We ran r²SCAN on Li2Mg4GeAs2 in P3m1, #156 and found that its net spin moment is 0.0 μB/atom.
When CsCd2Se3 in C2, #5 is calculated with G₀W₀@r²SCAN (with r²SCAN's spin-orbit coupling added), the theoretical lowest direct energy gap at the G0W0 level including spin–orbit interaction is 2.61 eV and the smallest vertical gap minus band gap by single-shot GW including spin-orbit effects is 0.00 eV.
We ran r²SCAN+rVV10 on ReO3Cl in Pmn21, #31 and found that its lattice energy (E_latt) is 58.7 kJ mol⁻¹.
We ran r²SCAN on Ni2BH in I4/mcm, #140 and found that its net spin moment is 0.0 μB/atom.
We ran r²SCAN on Ca3Mg3N4 in P3m1, #156 and found that its high-frequency dielectric constant ε∞ (r2SCAN) is 5.58.
We ran HSE on K4PdPtTe4 in Pmmm, #47 and found that its theoretical bandgap energy is 1.0 eV.
When Mn6P2Se3 in R3m, #160 is calculated with r²SCAN+rVV10, the cell volume per atom is 18 Å³/atom.
We ran GGA-PBE on AuCu3-type TmPt3 and found that its calculated density is 18.32 g/cm³, its energy above the lowest-energy combination of other phases is -186 meV/atom and its total density of states (TDOS) at EF is 0.80 per eV per atom.
When TlCdVO4 in Cc, #9 is calculated with LDA, the theoretical smallest direct gap is 2.68 eV.
When NaLiBa2H6 in P-6m2 is calculated with r²SCAN, the net spin moment is 0.0 μB/atom.
When SrCeGa4 in P6/mmm, #191 is calculated with r²SCAN (remark: the magnetic order is undecided), the net spin moment is 0.0 μB/atom.
When Cs3K2V3F11 in C2/m, #12 is calculated with r²SCAN+U, the max. atomic moment is 2.20 μ_B, the Js is 0.00 T and the energy of the lowest non-ferromagnetic order relative to the ferromagnetic state is -82.3 meV per magnetic atom.
When Rb2NaAsBr6 in Fm-3m, #225 is calculated with r²SCAN+rVV10, the cell volume per atom is 32 Å³/atom.
When palladium trifluoride in R-3, #148 is calculated with r²SCAN, the shear modulus is 25 GPa and the E-modulus is 63 GPa.
We ran GGA-PBE on LiMnVO4 in Cmcm and found that its net spin moment is 0.0 μB/atom.
We ran r²SCAN on SrVNiAs2 in P4/nmm, #129 and found that its max. atomic moment is 1.51 μ_B, its Js is 0.00 T, its abs(P(EF)) is 0.0 % and its energy of the lowest non-ferromagnetic order relative to the ferromagnetic state is -118 meV per magnetic atom.